Computed values

With DFT-r2SCAN, we obtain for a Ga dangling bond with N_3 back-bonding and an added Cl, near the Si3N4/Al0.25Ga0.75N interface on the polar faces (in Al0.25Ga0.75N, 0.6 Å from the metal-polar Al0.25Ga0.75N(0001)/Si3N4 interface (no. 1)) (remark: one site in one model; the defect moves or rebonds away from this site; the site was built around H, so may be tight; a lower structure may be missing; the passivant also bonds to other atoms; not checked against measurements) a Cl binding energy E_b (free-atom reference, positive if bound, E_F at the Al0.25Ga0.75N CBM) of 2.52 eV.
With HISS, we obtain for a dangling bond on a Ge atom back-bonded to three Ge atoms, with Cl added, near the interface between GeO2 and Ge(001) (0.8 Å on the germanium side of interface no. 1) (remark: one site in one model; the site was built around H, so may be tight; a lower structure may be missing; not checked against measurements) a chlorine binding energy (positive when bound, relative to the free atom) for a charge-conserving reaction at q = 0 of 2.83 eV, a binding energy E_b with respect to a free Cl atom (E_F at the Ge VBM, E_b > 0 if bound) of 2.83 eV, an energy required to remove Cl as a free atom with E_F at the center of the Ge bandgap of 2.68 eV and a dissociation energy to release a free Cl atom with the Fermi level at the CBM of Ge (positive if bound) of 2.22 eV.
Calculations on a regular Si-Si bond near the Si4O5N2/Si(001) interface with an Cl atom added (1.0 Å on the silicon side of interface no. 1) with HISS (remark: one site in one model; the passivant doesn't stay bonded at the defect; not checked against measurements) yield a dissociation energy to release a free Cl atom with the Fermi level at the CBM of Si (positive if bound) of 2.35 eV.
Calculations on V_O + Cl near the interface of a-La2O3 on a-SiO2 (in the amorphous La2O3, 0.5 Å away from interface 1) with DFT-r2SCAN (remark: one site in one model; includes a wider rearrangement of the stack; its depth differs with its charge; not checked against measurements) yield a chlorine binding energy (positive when bound, relative to the free atom) for a charge-conserving reaction at q = 0 of 3.01 eV and a chlorine binding energy (positive when bound, relative to the free atom) for E_F at the bottom of the conduction band of amorphous La2O3 of 4.51 eV.
With HISS, we obtain for a Si dangling bond (backed by two Si and one Ge) with added Cl near the interface of HfO2/SiO2 on Si0.5Ge0.5(001) strained to Si (Si0.5Ge0.5 side, 0.6 Å from interface 1, i.e. the upper (001) face of Si0.5Ge0.5 meeting SiO2) (remark: one site in one model; the site was built around H, so may be tight; a lower structure may be missing; not checked against measurements) a chlorine binding energy (positive when bound, relative to the free atom) for a charge-conserving reaction at q = 0 of 4.07 eV, a Cl BE w.r.t. isolated atom (Fermi level at Si0.5Ge0.5 VB maximum, positive = bound) of 4.07 eV, an E_bind(Cl) (isolated-atom reference, exothermic positive, E_F at midgap of Si0.5Ge0.5) of 4.07 eV and a Cl binding energy E_b (free-atom reference, positive if bound, E_F at the Si0.5Ge0.5 CBM) of 3.70 eV.